Computed values

Within DFT (PBEsol), a sheet of NbSeTe is found to have a mean distance to the closest neighbouring atom of 2.639 angstrom, a z_max − z_min of the atomic positions of 3.883 angstrom, a cell parameter a of 3.457 angstrom, a unit cell dimension b of 6.114 angstrom and an average nearest-neighbor distance at the 6-coordinate Nb site of 2.687 angstrom.
Within DFT (PBE), LaYAl2O6 (space group I-42m) (-3% biaxial strain in the (001) plane, other dimensions held) is found to have a mean distance to the closest neighbouring atom of 1.980 angstrom, a minimum first-shell distance around O of 1.867 angstrom and a longest O–neighbour distance in the first coordination sphere of 1.904 angstrom.
Within DFT (PBEsol), a sheet of W2ReMoO8 (tungsten rhenium molybdenum oxide) (biaxial in-plane strain ε = +1.5%) is found to have a mean distance to the closest neighbouring atom of 2.032 angstrom, a z_max − z_min of the atomic positions of 2.406 angstrom, a minimum first-shell distance around O of 2.026 angstrom and a longest O–neighbour distance in the first coordination sphere of 2.058 angstrom.
monoclinic CuSbCl4 (space group P2/m) (same cell size and shape as CuSbBr4) was studied in DFT-LDA, where its mean distance to the closest neighbouring atom equals 2.596 angstrom and its average nearest-neighbor distance at the 3-coordinate Cl site equals 2.661 angstrom.
Within PBE+D3(BJ), monoclinic W3ReS2Se6 (space group Pm) (biaxially strained by +1.5% in the (001) plane, cell otherwise fixed) is found to have a mean distance to the closest neighbouring atom of 2.490 angstrom, a minimum first-shell distance around S of 2.425 angstrom and a longest S–neighbour distance in the first coordination sphere of 2.430 angstrom.
Within DFT (PBEsol), tetragonal PbSnO2Se (space group I4mm) (same cell size and shape as PbSnO2S) is found to have a mean distance to the closest neighbouring atom of 2.363 angstrom and an average nearest-neighbor distance at the 12-coordinate Se site of 3.217 angstrom.
Within DFT (PBEsol), Cs2Pb2Cl3IBr2 (space group Pmm2) (+2% biaxial strain in the (001) plane, other dimensions held) is found to have a mean distance to the closest neighbouring atom of 3.091 angstrom, a minimum first-shell distance around Pb of 2.801 angstrom and a longest Pb–neighbour distance in the first coordination sphere of 3.123 angstrom.
A sheet of Bi3Sb3SeS2Te6 (+0.8% biaxial strain in its plane) was studied in DFT-LDA, where its mean distance to the closest neighbouring atom equals 2.911 angstrom, its z_max − z_min of the atomic positions equals 7.232 angstrom, its minimum first-shell distance around Sb equals 2.966 angstrom and its longest Sb–neighbour distance in the first coordination sphere equals 3.127 angstrom.
CsF (space group Pm-3m) (on the lattice of TlF) was studied in DFT (PBEsol), where its mean distance to the closest neighbouring atom equals 2.881 angstrom and its average nearest-neighbor distance at the 8-coordinate Cs site equals 2.881 angstrom.
Within DFT (PBE), B2 AlRu (space group Pm-3m) (on the lattice of TiRu) is found to have a mean distance to the closest neighbouring atom of 2.668 angstrom and an average nearest-neighbor distance at the 8-coordinate Al site of 2.668 angstrom.
Within DFT (PBE), rhombohedral InGaAl2O6 (indium gallium aluminum oxide) (space group R3) (biaxially strained by -3% in the (10-10) plane, cell otherwise fixed) is found to have a mean distance to the closest neighbouring atom of 1.899 angstrom, a minimum first-shell distance around O of 1.852 angstrom and a longest O–neighbour distance in the first coordination sphere of 2.296 angstrom.
Within DFT (PBEsol), hexagonal Ti3Pb intermetallic (space group P63/mmc) (same cell size and shape as Ti3Sn) is found to have a mean distance to the closest neighbouring atom of 2.852 angstrom and an average nearest-neighbor distance at the 12-coordinate Pb site of 2.924 angstrom.
ZrVSiGe (space group Pmm2) (+2.4% biaxial strain in the (001) plane, other dimensions held) was studied in DFT (PBEsol), where its mean distance to the closest neighbouring atom equals 2.682 angstrom and its longest Ge–neighbour distance in the first coordination sphere equals 2.891 angstrom.
Within DFT (PBEsol), tetragonal stannic oxide (SnO2) (space group P42/nmc) (remark: doubtful) is found to have a mean distance to the closest neighbouring atom of 2.034 angstrom and an average nearest-neighbor distance at the 4-coordinate Sn site of 2.034 angstrom.
Within DFT (PBEsol), TiSi3O8 (space group R3m) (-4.5% uniaxial strain along [1-100], other dimensions held) is found to have a mean distance to the closest neighbouring atom of 1.633 angstrom, a minimum first-shell distance around Ti of 1.779 angstrom and a longest Ti–neighbour distance in the first coordination sphere of 1.829 angstrom.
Within DFT (PBEsol), a sheet of ordered Mo0.5W0.5S2 (biaxial in-plane strain ε = +1.5%) is found to have a mean distance to the closest neighbouring atom of 2.403 angstrom, a z_max − z_min of the atomic positions of 3.094 angstrom, a minimum first-shell distance around S of 2.400 angstrom and a longest S–neighbour distance in the first coordination sphere of 2.410 angstrom.
Within DFT (PBEsol), monoclinic scandium disilicate (Sc2Si2O7) (space group C2/m) (same cell size and shape as Er2Si2O7) is found to have a mean distance to the closest neighbouring atom of 1.755 angstrom and an average nearest-neighbor distance at the 6-coordinate Sc site of 2.214 angstrom.
hexagonal tungsten carbide ([1-100]–[11-20] shear strain: +3.6%) was studied in r2SCAN meta-GGA, where its mean distance to the closest neighbouring atom equals 2.187 angstrom, its minimum first-shell distance around W equals 2.187 angstrom and its longest W–neighbour distance in the first coordination sphere equals 2.213 angstrom.
Within DFT (PBEsol), rhombohedral SnSSe (space group R3m) (+1.6% strain along the [1-100] axis, no transverse cell relaxation) is found to have a mean distance to the closest neighbouring atom of 2.625 angstrom, a minimum first-shell distance around Sn of 2.576 angstrom and a longest Sn–neighbour distance in the first coordination sphere of 2.716 angstrom.
GaAl5N6 (space group P31m) (+2% biaxial strain in the (11-20) plane, other dimensions held) was studied in DFT (PBE), where its mean distance to the closest neighbouring atom equals 1.926 angstrom, its minimum first-shell distance around N equals 1.912 angstrom and its longest N–neighbour distance in the first coordination sphere equals 2.015 angstrom.
A sheet of silicon ditelluride (SiTe2) was studied in DFT (PBE), where its mean distance to the closest neighbouring atom equals 2.729 angstrom, its z_max − z_min of the atomic positions equals 3.252 angstrom, its cell parameter a equals 3.797 angstrom and its average nearest-neighbor distance at the 6-coordinate Si site equals 2.729 angstrom.
cubic LaHg3 intermetallic (space group Pm-3m) was studied in DFT (PBEsol), where its mean distance to the closest neighbouring atom equals 3.305 angstrom, its cell parameter a equals 4.674 angstrom and its average nearest-neighbor distance at the 12-coordinate La site equals 3.305 angstrom.
Within PBE+D3(BJ), tetragonal Bi2Pd (-3.6% strain along the [110] axis, no transverse cell relaxation) is found to have a mean distance to the closest neighbouring atom of 2.913 angstrom, a minimum first-shell distance around Bi of 2.913 angstrom and a longest Bi–neighbour distance in the first coordination sphere of 2.981 angstrom.
Within r2SCAN meta-GGA, trigonal Zn4SSe2Te (space group P3m1) (biaxially strained by +2.4% in the (0001) plane, cell otherwise fixed) is found to have a mean distance to the closest neighbouring atom of 2.466 angstrom, a minimum first-shell distance around Se of 2.480 angstrom and a longest Se–neighbour distance in the first coordination sphere of 2.511 angstrom.